[ωB97X-D3(BJ)] gas-phase protolysis Ir(EtCp)(chd) + HCOOH → Ir(HCOO)(chd) + EtCpH, EtCpH: 1-ethylcyclopentadiene, chd: 1,3-cyclohexadiene: ΔS_rxn at 298 K and 1 bar = 23.0 J/(mol K), reaction zero-point energy change ΔE_ZPE = -3.2 kJ/mol
[ωB97X-D3(BJ)] gas-phase formation of IrH(acac)(CH3)(CO) from Ir(acac)(CO) and CH4 via oxidative addition, acac: acetylacetonate: ΔS_rxn at 298 K and 1 bar = -132.3 J/(mol K), reaction zero-point energy change ΔE_ZPE = 0.7 kJ/mol
[ωB97X-D3(BJ)] gas-phase abstraction Ru(acac)2(CO)2 + H → Ru(CH3C(O)CHC(CH2)O)(acac)(CO)2 + H2, acac: acetylacetonate: ΔS_rxn at 298 K and 1 bar = 18.2 J/(mol K), reaction zero-point energy change ΔE_ZPE = -8.5 kJ/mol
[ωB97X-D3(BJ)] gas-phase reaction MoOCl4 + C6H5OH → MoO(OC6H5)Cl3 + HCl, second reactant: a molecular model of a phenolic hydroxyl; surface modeled: an oxidised carbon mask, or a resist: ΔS_rxn at 298 K and 1 bar = -30.5 J/(mol K), reaction zero-point energy change ΔE_ZPE = -10.6 kJ/mol
[ωB97X-D3(BJ)] the gas-phase ligand exchange RuCp2 + AlCl3 → RuCpCl + AlCpCl2: ΔS_rxn at 298 K and 1 bar = 76.4 J/(mol K), reaction zero-point energy change ΔE_ZPE = -2.6 kJ/mol
[ωB97X-D3(BJ)] vapor-phase ligand metathesis of MoBr4 with Si2H6 giving MoHBr3 and SiH3SiH2Br: ΔS_rxn at 298 K and 1 bar = 34.2 J/(mol K), reaction zero-point energy change ΔE_ZPE = -0.4 kJ/mol
[ωB97X-D3(BJ)] the gas-phase protolysis SiCl4 + HCOOH → SiCl3OCHO + HCl: ΔS_rxn at 298 K and 1 bar = -4.7 J/(mol K), reaction zero-point energy change ΔE_ZPE = -11.1 kJ/mol
[ωB97X-D3(BJ)] gas-phase reaction Hf(CH3O)(MeCp)2(CH3) + Si(NH2)4 → Hf(NHSi(NH2)3)(CH3O)(MeCp)(CH3) + MeCpH, second reactant: a molecular model of an amino group; surface modeled: silicon nitride; MeCpH: 1-methylcyclopentadiene (remark: the new group bends back onto the metal, which a surface may not allow): ΔS_rxn at 298 K and 1 bar = 17.5 J/(mol K), reaction zero-point energy change ΔE_ZPE = -2.5 kJ/mol
[ωB97X-D3(BJ)] gas-phase ligand exchange SiH2Cl2 + Al(N(CH3)2)3 → SiH2ClN(CH3)2 + Al(N(CH3)2)2Cl: ΔS_rxn at 298 K and 1 bar = 21.4 J/(mol K), reaction zero-point energy change ΔE_ZPE = 2.5 kJ/mol
[ωB97X-D3(BJ)] vapor-phase ligand metathesis of MoO2F2 with AlH3 giving MoH(O)2F and AlH2F: ΔS_rxn at 298 K and 1 bar = 20.8 J/(mol K), reaction zero-point energy change ΔE_ZPE = 3.9 kJ/mol
[ωB97X-D3(BJ)] vapor-phase ligand metathesis of IrF6 with AlH3 giving IrHF5 and AlH2F: ΔS_rxn at 298 K and 1 bar = 46.0 J/(mol K), reaction zero-point energy change ΔE_ZPE = 4.2 kJ/mol
[ωB97X-D3(BJ)] vapor-phase ligand metathesis of TiF4 with SiH2I2 giving TiF3I and SiH2FI: ΔS_rxn at 298 K and 1 bar = 18.0 J/(mol K), reaction zero-point energy change ΔE_ZPE = 1.4 kJ/mol